monoclinic SnHgK2O4 in C2 by DFT (r2SCAN) -> conduction-band density-of-states effective mass 0.51 m₀, conduction-band effective DOS at 300 K 9e+18 per cm³, gap to the next-higher conduction band 3.37 eV, effective mass of holes 2.7 m₀, density-of-states mass m_d* for holes 4.1 m₀, 300 K effective density of valence-band states N_V 2.1e+20 per cm³